Computed values

compound	symmetry	case	functional	remark	result
2H-WS$_{2}$ (P63/mmc) substitutionally doped with ruthenium to 7.7×10²⁰ cm⁻³ (4.17% of the tungsten sites)	-	bulk layered crystal, periodic array of neutral dopants, at the undoped r2SCAN+rVV10 lattice, site symmetry mm2, no spin-orbit coupling	r2SCAN on r2SCAN+rVV10 geometries	not checked against measurements; another form is close in energy, and other methods may prefer it; the valence band edge is ill-defined	calculated mean energy of the Ru d level in the gap (above the valence band edge) 1.12 eV; calculated bottom of the Ru d level in the gap (above the valence band edge) 0.920 eV; calculated top of the Ru d level in the gap (above the valence band edge) 1.27 eV; filling of the Ru d level in the gap 0.0 %; share on Ru of the Ru d level in the gap 35 %
wet-etch step in which aqueous OH⁻ breaks the Ta-O bond of the Ta$_{2}$O$_{5}$ cluster model TaO(OH)$_{2}$-OTaO(OH)$_{2}$	-	2 further explicit waters, etchant at 1 mol/L, hydrolysis	B3LYP-D4/C-PCM	this method missed its lab check; rough, as its top isn't a saddle; the metal has fewer neighbors than in many solids, so may react far more easily than its film; the metal may hold too few waters; ωB97M-V's barriers on metals are below measured ones; forms with a further bridge, which can be much lower, were left out	free energy rise between the two structures that determine the ωB97M-V barrier (25 °C) 40.8 kJ mol⁻¹
amorphous oxide with a metal composition of In:Ga:Zn = 10:1:1	-	Zn atom (bonded to 5 O; to 4 O without the defect; 2.48 Å from the defect) at interstitial H (charge +1; as a hydroxyl; nearest metals Zn at 2.5 Å, In at 2.8 Å, In at 2.9 Å, In at 3.0 Å and In at 3.0 Å)	r2SCAN meta-GGA	not checked against measurements; a learned potential made the glass; the structure isn't a minimum in HSE06; includes a lasting rearrangement of the glass; without the cell's charged background, about 0.2 eV higher per unit of positive charge; with the core hole its sign may differ	initial-state ΔBE(Zn 1s) vs. the Zn mean in the defect-free film -0.27 eV; ΔE$_{B}$(Zn 1s, initial state) with respect to the same site in the defect-free cell -0.30 eV
GaN	-	Mg substituting for Ga complexed with F at an interstitial site, charge -1, spin 1/2, about Cs symmetry, nucleus: Ga with 4 N at 1.94 to 1.95 Å, 4.15 Å from the atom with the most spin, mean of 2 alike	HSE06 hybrid DFT	-	C$_{Q}$(⁶⁹Ga) -1.35 MHz; asymmetry parameter η 0.61; net spin within the atom's Voronoi cell 0.002 electrons; atomic p spin population ρ$_{p}$ (PAW sphere) 0.001 electrons; d-projected spin magnetization within the atom's PAW sphere 0.001 electrons
interstitial H in the near-interface region of the Al$_{2}$O$_{3}$/In$_{0.5}$Ga$_{0.5}$As(110) system	-	0.1 Å into the amorphous Al2O3 from interface 2, the lower (110) face of In0.5Ga0.5As against Al2O3, bonded to 1 As at charge +1, bonded to 1 As at charge -1, Fermi level at the VBM of In0.5Ga0.5As, against H2 molecules	r2SCAN meta-GGA	one site in one model; not converged with the cell's size; not checked against measurements	formation energy (q = -1) 0.21 eV
EtOH adsorbed on α-quartz SiO2(10-10) with 7.6 vicinal silanols per nm²	-	coverage 0.76 per nm², intact	r2SCAN+rVV10	this method missed its lab check	binding energy to the surface (negative if bound) -0.82 eV
polar orthorhombic HfO$_{2}$	#29	Al substituting for Hf complexed with N substituting for O, charge +1, spin 1/2, on the O site with 3 Hf at a mean 2.10 Å, about C1 symmetry, nucleus: N with 1 O at 1.41 Å, 1 Al at 1.93 Å and 1 Hf at 2.34 Å, part of the defect and with the most spin	HSE06 hybrid DFT	the electron may be partly the host's own	atomic p spin population ρ$_{p}$ (PAW sphere) 0.549 electrons
wurtzite InN	P63mc	Re on In's site	r2SCAN meta-GGA	-	rhenium Bader net charge at a total defect charge of +4 2.33 e
aqueous reaction Si(NHSiH$_{3}$)$_{2}$(NH$_{2}$)-NH$_{2}$ + HF + HCl (Si–N cleavage, silicon nitride cluster model)	-	3 further explicit waters, etchant at 1 mol/L, its parts already together, associative path	r2SCAN-D4/SMD//B3LYP-D4	this method missed its lab check	ΔG$_{RC}$ relative to isolated reactants (T = 25 °C) -28.5 kJ mol⁻¹; G$_{rel}$ of the 1st TS (forming Si–F bond, 25 °C, zero at separated reactants) -13.3 kJ mol⁻¹; free energy ΔG of the reaction intermediate referenced to infinitely separated reactants (adduct, 25 °C) -109.3 kJ mol⁻¹; Gibbs energy at 25 °C of the second transition state, where the silicon–nitrogen bond breaks, referenced to infinitely separated reactants -51.6 kJ mol⁻¹; G$_{rel}$ of the product complex (25 °C, reference: infinitely separated reactants) -149.4 kJ mol⁻¹
amorphous oxide with a metal composition of In:Ga:Zn = 1:2:1	-	Ga atom (bonded to 4 O; 3.88 Å from the defect) at an O vacancy holding one H (charge +1; as H on metal; the missing O was bonded to 1 In and 2 Ga; nearest metals Ga at 1.8 Å, Ga at 2.2 Å, In at 3.3 Å, In at 3.4 Å and Ga at 3.5 Å)	r2SCAN meta-GGA	not checked against measurements; a learned potential made the glass; without the cell's charged background, about 0.2 eV higher per unit of positive charge; with the core hole its sign may differ	initial-state ΔBE(Ga 1s) vs. the Ga mean in the defect-free film 0.11 eV; ΔE$_{B}$(Ga 1s, initial state) with respect to the same site in the defect-free cell 0.02 eV
amorphous oxide with a metal composition of In:Ga:Zn = 4:2:3	-	O atom (bonded to 2 In and 1 Ga; 4.00 Å from the defect) at an O vacancy holding one H (charge -1; as H on metal; the missing O was bonded to 1 In, 1 Ga and 2 Zn; nearest metals Zn at 1.6 Å, Ga at 1.7 Å, Zn at 2.0 Å, In at 2.6 Å and Zn at 3.2 Å)	r2SCAN meta-GGA	not checked against measurements; a learned potential made the glass; it may ionize in a larger cell; metals trap two of the electrons, and in HSE06 such forms are almost never as stable as charge +1; without the cell's charged background, about 0.2 eV higher per unit of positive charge; with the core hole its sign may differ	initial-state ΔBE(O 1s) vs. the O mean in the defect-free film 0.11 eV; ΔE$_{B}$(O 1s, initial state) with respect to the same site in the defect-free cell -0.02 eV
vacant O site near the interface of SiO$_{2}$ on the (001) surface of Si$_{0.5}$Ge$_{0.5}$ strained to Si	-	5.7 Å into the amorphous SiO2 from interface 1, total charge 0, reaction: Si-Si + a free H atom → Si• + H-Si, or a bridge of H	RPBE	one path at one site in one model; the start is hardly a minimum; not checked against measurements	forward barrier height 0.04 eV; reaction energy -1.02 eV
zincblende GaN with 16.7% Cr cation substitution	-	stress-free, one quasi-random Ga40Cr8N48 cell	r2SCAN meta-GGA	not checked against measurements	a 4.504 angstrom
the reaction SiF2I2* → SiF2I* + I* on Co/Si-terminated CoSi2(110)	-	-	harmonic transition-state theory on r2SCAN+rVV10//rev-vdW-DF2	the same calculation in rev-vdW-DF2 missed its lab check on barriers	lg(k$_{fwd}$/s⁻¹) at 200 °C 10.3; lg(k$_{fwd}$/s⁻¹) at 300 °C 10.7; lg(k$_{fwd}$/s⁻¹) at 400 °C 10.9; log10 of the reverse reaction rate per site in s⁻¹ at unit coverages and 300 °C -4.9; log10 of the probability of reaction per surface impingement from the gas at 300 °C 0.0
bare Ta(110)	-	C atom (bonded to 3 H and C) of intact adsorbed acetic acid, coverage 0.81 per nm²	r2SCAN ΔSCF on r2SCAN+rVV10 geometries	not checked against measurements; at best metastable, as a reacted form is lower	C 1s binding energy shift with respect to C bound to 3 H and another C in gaseous AcOH (adsorbate-free surface's work function added) -1.23 eV; initial-state contribution to the C 1s core-level shift relative to C bonded to 3 H and C in gas-phase AcOH (work function of the adsorbate-free surface added) 1.16 eV; final-state part of ΔBE(C 1s) vs. C bonded to 3 H and C in AcOH(g) (work function Φ of the adsorbate-free surface added) -2.39 eV
SnF$_{4}$(001) slab	-	reaction Sn* + 4 F* + PEt3(g) → Sn vacancy + SnF4(PEt3)(g) at a top Sn atom (originally bonded to 6 F), 1.65 nm² cell	ωB97M-V//r2SCAN+rVV10	not checked against measurements	energy of the overall reaction per atom removed 2.76 eV
H_fcc/Ru(0001) at θ_H = 1	-	N atom (in C11H24N3Zr, which has no bond to the surface; bonded to H, 2 C and Zr) of reacted ZrCp(NMe2)3 (turned into C11H24N3Zr (with H from the slab, with no bond to the surface)), coverage 0.99 per nm²	r2SCAN ΔSCF on r2SCAN+rVV10 geometries	not checked against measurements; other products may be lower; the hole is probably overscreened in this small cell; a charge-transfer final state, so the main line may lie higher	core-level N 1s binding-energy shift (relative to N bonded to 2 C and Zr in gaseous ZrCp(NMe2)3, a mean over 3 such atoms, after adding the adsorbate-free surface's work function) 2.87 eV; final-state (screening) part of the N 1s shift (relative to N bonded to 2 C and Zr in gaseous ZrCp(NMe2)3, a mean over 3 such atoms, after adding the adsorbate-free surface's work function) -1.18 eV
RuSi	Pm-3m	in biaxial tension in (100), equal strains in the plane, free along its normal	RPBE	-	in-plane Cauchy stress (σ$_{1}$ + σ$_{2}$)/2 under 0.8% biaxial strain 4.18 GPa; in-plane Cauchy stress (σ$_{1}$ + σ$_{2}$)/2 under 2% biaxial strain 9.97 GPa; in-plane Cauchy stress (σ$_{1}$ + σ$_{2}$)/2 under 4% biaxial strain 18.3 GPa; in-plane Cauchy stress (σ$_{1}$ + σ$_{2}$)/2 under 6% biaxial strain 25.1 GPa
bare Ir(111) surface	-	band of the C-C stretch of CH3 bonded to C (2 modes per cell) at the reacting site before the step ZnEt* → Zn* + Et* (earlier: ZnEt2 dissociates at its bond to Et), 1.0 nm² cell	rev-vdW-DF2	-	bond length averaged over the stretching bonds 1.523 angstrom
amorphous ternary oxide containing gallium and zinc in a mole ratio of 2 to 1	-	O atom (bonded to 1 Ga and 2 Zn at 1.80 to 1.95 Å), defect-free, quenched sample 8	HSE06 on r2SCAN geometries	such values missed their lab check; a learned potential made the glass	¹⁷O quadrupolar coupling constant C_Q 5.03 MHz
an extra Ir atom in amorphous Na2Si2O5	-	charge +1, mean over cells' lowest sites	r2SCAN meta-GGA	a learned potential made the glass	Ir Bader charge 0.42 e; net magnetic moment (spin) 0.0 μB
gas-phase silylation Pt(CH$_{3}$)$_{2}$(1,5-C8H12) + SiH$_{2}$Cl$_{2}$ → Pt(SiHCl$_{2}$)(CH$_{3}$)(1,5-C8H12) + CH$_{4}$	-	cod: 1,5-cyclooctadiene	ωB97M-V//ωB97X-D3(BJ)	not checked against measurements	molar reaction enthalpy Δ$_{r}$H at T = 298 K -130.5 kJ mol⁻¹; Gibbs free energy change for the reaction at 100 °C and 1 bar -120.9 kJ mol⁻¹; Gibbs free energy change for the reaction at 200 °C and 1 bar -117.4 kJ mol⁻¹; Gibbs free energy change for the reaction at 300 °C and 1 bar -113.8 kJ mol⁻¹; Gibbs free energy change for the reaction at 400 °C and 1 bar -109.9 kJ mol⁻¹
near-interface Ge dangling bond with three Ge back-bonds at GeO$_{2}$/Ge(001)	-	0.9 Å into the Ge from interface 1, total charge 0, reaction: Ge-H + HCl → Ge-Cl + H2	HSE06 hybrid DFT	one path at one site in one model; not checked against measurements	E(initial) w.r.t. isolated passivated site (q = 0) + gas-phase HCl 0.50 eV; transition-state energy E$_{TS}$ referenced to the isolated neutral passivated dangling bond and HCl(g) 2.22 eV; final-state energy relative to the isolated neutral passivated site and gas-phase HCl 1.07 eV; asymptotic reaction energy (separated reactants to separated products) 0.31 eV
gas-phase proton-transfer reaction W(CH$_{3}$)$_{5}$(NH$_{2}$) + NH$_{3}$ → W(CH$_{3}$)$_{4}$(NH$_{2}$)$_{2}$ + CH$_{4}$	-	-	ωB97X-D3(BJ)	-	entropy of reaction at 298 K and 1 bar -23.7 J/(mol K); ZPE contribution to the enthalpy of reaction 4.5 kJ mol⁻¹